{"compound": "wurtzite GaN", "space_group": "P63mc", "system": "Mn_Ga-F_i, charge 0, spin 3/2, about Cs symmetry, nucleus: Ga with 4 N at 1.93 to 1.96 Å, 3.19 Å from the atom with the most spin, mean of 2 alike", "method": "PBEsol on HSE06 geometries", "remark": "the isotropic part lacks core polarization", "A_iso(⁶⁹Ga) [MHz]": 17.8, "axial hyperfine coupling constant b of ⁶⁹Ga (with A∥ = a + 2b) [MHz]": 0.76}